Simulation summary

crystal; case; functional; remark; initial-state ΔBE(O 1s) vs. the O mean in the defect-free film [eV]; O 1s BE shift (initial state only, same atom, defective minus pristine) [eV]
amorphous multicomponent oxide with In, Ga and Zn cations in a mole ratio of 3:2:1; "O atom (bonded to 3 In and 1 Zn; 2.73 Å from the defect) at interstitial H (charge -1; as H on metal; nearest metals Zn at 1.8 Å, In at 1.9 Å, Ga at 2.9 Å, Zn at 3.1 Å and In at 3.1 Å)"; DFT (r2SCAN); "not checked against measurements; a learned potential made the glass; usually not the lowest form at this charge; without the cell's charged background, about 0.2 eV higher per unit of positive charge; with the core hole its sign may differ"; -0.36; -0.27